compound	symmetry	theory	remark	result
BaZnSnSe4	P31	r2SCAN	-	E_form -1.15 eV atom⁻¹
Zn3In4Te9(1 0 0) surface	C2	r2SCAN+rVV10	-	surface energy per unit area 0.49 J/m^2
Y2Ni2S5	P42/m	r2SCAN+rVV10	-	E_form -1.44 eV atom⁻¹
ZnFeSe2	P-1	r2SCAN+rVV10	-	E_form -0.51 eV atom⁻¹
Bi4IrO9	P1	r2SCAN	-	E_form -1.10 eV atom⁻¹
Ag14Sn6Te19	Pm-3	a learned potential, on a structure that the potential relaxed and DFT didn't	-	MLIP-relaxed volume (no DFT relaxation) 42.93 A^3/atom; MLIP formation energy (MLIP-relaxed structure, no DFT relaxation) 0.095 eV atom⁻¹; MLP-predicted formation energy with respect to competing phases for a structure relaxed by the MLP only, without DFT 250 meV per atom
Y5FeRh4H30	R-3m	PBEsol	the magnetic order is undecided	magnetic moment per atom 0.02 μB/atom
TcAg2Zn	P4/nmm	r2SCAN	-	E_form 0.04 eV atom⁻¹